Calculated properties

Within EAM (force field), ZrTi2Mo [P4/mmm, tetragonal] (remark: doubtful: it relaxed to a cell whose proportions differ from the given one's by over 8%) is found to have a K0 of 146 GPa.
Within DFT-PBEsol, Sr3LaAg4 [R-3m, rhombohedral] is found to have a ΔEf of -0.22 eV atom⁻¹.
Within DFT-PBEsol, Au9AgIn2 [P4/mmm] is found to have a volume per atom of 17.6 Å^3/atom.
Within DFT-r2SCAN, Ti2CdI4 [C2/m, monoclinic] (+0.8% biaxial strain in the (001) plane) (remark: doubtful: the gap is so narrow that the bands may be crossed or inverted) is found to have a computed Eg of 0.02 eV.
BiZnPTe [R-3m, rhombohedral] (+1% biaxial strain in the (0001) plane) was studied in HSE06+D3, where its computed Eg^dir equals 0.937 eV.
Within rMS-RPBEl, CuV2O6 [P-1, triclinic] (-0.8% biaxial strain in the (001) plane) is found to have a net magnetization of 0.11 μB/atom.
Within DFT-PBEsol, Ta6CrMo5 [Immm, orthorhombic] (remark: without LO-TO splitting) is found to have a top zone-centre optical mode of 251 cm^-1.
NiSn2Bi [P21/m] was studied in PET-OMat-S (machine-learned potential) (remark: doubtful), where its volume per atom equals 23.1 Å^3/atom.
Within HSE12s, W3VCrN5 [R3m, rhombohedral] (at 3 GPa) (remark: not the ground state) is found to have a computed Eg of 0.00 eV.
Within DFT (LDA), PbNi2Br6 [P-31m, trigonal] is found to have a lowest zone-centre optic mode frequency (negative when imaginary) of 18.74 cm^-1.
Within DFT (LDA), In4SnC2S [P-6m2] is found to have a N(E) within ~0.2 eV of EF of 0.239 states/eV per atom.
Cd2HfTiO6 [R3, rhombohedral] (+3% uniaxial strain along [0001]) was studied in PET-OMat-S (machine-learned potential), where its volume per atom equals 13.1 Å^3/atom.
Cd5ZnSTe5 [Pmm2, orthorhombic] was studied in PET-OMat-S (machine-learned potential), where its ΔEf equals -0.48 eV atom⁻¹.
Within HISS, Pd4NiCuSn2 [Pmmm, orthorhombic] is found to have a N(E) within ~0.2 eV of EF of 0.293 states/eV per atom.
MgGeS2 [P4/mmm, tetragonal] was studied in GAM, where its computed Eg equals 0.28 eV.
ZnNbVO6 [Cm] was studied in DFT-HSE06, where its computed Eg equals 3.99 eV.
In2Ga3AlAs6 [C222] (+1.5% biaxial strain in the (001) plane) was studied in GW (G0W0 from HSE06), where its computed Eg^dir equals 1.129 eV.
Within DFT-PBEsol, La6P2SbAs3 [Cm, monoclinic] is found to have a volume per atom of 28.7 Å^3/atom.
WAl5 [R32, rhombohedral] was studied in LAK (remark: doubtful: it includes the strain energy of another functional's geometry), where its ΔEf equals -0.16 eV atom⁻¹.
Within PET-OMat-S (machine-learned potential), FeZnPb2O6 [R3, rhombohedral] is found to have a lowest zone-centre optic mode frequency (negative when imaginary) of 77.17 cm^-1.
Bi2RuAlO6 [R-3, rhombohedral] (+1.5% biaxial strain in the (0001) plane) was studied in MACE-MPA-0 (machine-learned potential), where its total energy per atom referenced to zero strain equals 4.738 meV/atom and its mean in-plane stress σ∥ (positive = tensile) equals 4.123 GPa.
Within r2SCAN+D3(BJ), HfPtSe4 [P1] is found to have a volume per atom of 23.6 Å^3/atom.
Within DFT-HSE06, Zn2LaAuTe4 [P2/m] (at 1 GPa) (remark: doubtful) is found to have a computed Eg^dir of 0.311 eV.
Within DFT-PBEsol, Li3N [P6/mmm, hexagonal] (+2% biaxial strain in the (0001) plane, other dimensions held) (remark: without LO-TO splitting) is found to have a top zone-centre optical mode of 682 cm^-1.